Computed values

TaN (P-6m2), dissolved Rh, rich limits set by the pure elements or spontaneous vacancies, ignoring other compounds by optB86b-vdW on r²SCAN geometries (remark: the same calculation in r2SCAN missed its lab check) → Q (V_Ta mechanism, equilibrium, Ta-rich, from the most stable site) 6.40 eV, equilibrium activation energy for diffusion by the N vacancy mechanism, relative to its most stable site (Ta-rich limit) 8.39 eV, equilibrium activation energy for diffusion by the Ta vacancy mechanism, relative to its most stable site (N-rich limit) 3.73 eV, Q (V_N mechanism, equilibrium, N-rich, from the most stable site) 16.39 eV